Calculated properties

formula & case & theory & remark & result \\
\hline
Al$_2$O$_3$ on indium-terminated (001) InP & P on In's site (charge 0; 0.4 Å into the InP from the interface; nearest its centre are P at 0.0 Å, O at 1.5 Å and O at 1.7 Å) in a stack & PBEsol on HSE06 geometries & atoms' shifts narrowly missed their lab check; one small model of the interface; this charge may be bound only by the small cell & initial-state O 1s binding-energy shift caused by the defect (one atom 1.5 Å from the defect's centre) 0.20 eV; initial-state O 1s binding-energy shift caused by the defect (one atom 1.7 Å from the defect's centre) 1.37 eV; initial-state P 2p binding-energy shift caused by the defect (one atom 2.4 Å from the defect's centre) 0.03 eV; initial-state Al 2p binding-energy shift caused by the defect (one atom 2.9 Å from the defect's centre) 0.04 eV; initial-state O 1s binding-energy shift caused by the defect (one atom 3.0 Å from the defect's centre) -1.11 eV; initial-state P 2p binding-energy shift caused by the defect (one atom 3.0 Å from the defect's centre) -0.62 eV \\
bilayer of a-Al$_2$O$_3$ on top of a-SiO$_2$ & O vacancy with added H (charge +1; 1.1 Å into the amorphous Al2O3 from the interface; nearest its centre are H at 0.0 Å, Al at 1.7 Å and Al at 1.9 Å) in a stack & PBEsol on HSE06 geometries & atoms' shifts narrowly missed their lab check; one small model of the interface & initial-state O 1s binding-energy shift caused by the defect (one atom 3.1 Å from the defect's centre, the lower in value of 2 sorts there) 0.61 eV; initial-state O 1s binding-energy shift caused by the defect (one atom 3.1 Å from the defect's centre, the higher in value of 2 sorts there) 0.70 eV; initial-state Si 2p binding-energy shift caused by the defect (one atom 3.2 Å from the defect's centre) 0.61 eV \\
bilayer of a-HfO$_2$ on top of a-InGaZn$_4$O$_7$ & O vacancy with added 2 H (charge +4; 0.5 Å into the amorphous InGaZn4O7 from the interface; nearest its centre are H at 0.6 Å, O at 1.0 Å and H at 1.5 Å) in a stack & PBEsol on HSE06 geometries & atoms' shifts narrowly missed their lab check; one small model of the interface; includes a wider rearrangement of the stack; an unsure alignment; atoms move off their sites; the passivant doesn't stay bonded at the defect; the defect has rebonded away from its first site & initial-state O 1s binding-energy shift caused by the defect (one atom 1.0 Å from the defect's centre) 1.41 eV; initial-state O 1s binding-energy shift caused by the defect (one atom 2.1 Å from the defect's centre, the lower in value of 2 sorts there) 0.58 eV; initial-state O 1s binding-energy shift caused by the defect (one atom 2.1 Å from the defect's centre, the higher in value of 2 sorts there) 1.68 eV; initial-state Zn 2p binding-energy shift caused by the defect (one atom 2.2 Å from the defect's centre) 0.70 eV; initial-state O 1s binding-energy shift caused by the defect (one atom 2.3 Å from the defect's centre) 0.22 eV; initial-state Hf 4f binding-energy shift caused by the defect (one atom 2.4 Å from the defect's centre) 0.62 eV \\
bilayer of a-HfO$_2$ on top of a-SiO$_2$ & interstitial O (charge 0; 3.4 Å into the amorphous HfO2 from the interface; nearest its centre are O at 0.0 Å, O at 1.4 Å and Hf at 2.2 Å) in a stack & PBEsol on HSE06 geometries & atoms' shifts narrowly missed their lab check; one small model of the interface & initial-state O 1s binding-energy shift caused by the defect (one atom 3.6 Å from the defect's centre) -0.02 eV; initial-state O 1s binding-energy shift caused by the defect (one atom 3.8 Å from the defect's centre) -0.06 eV \\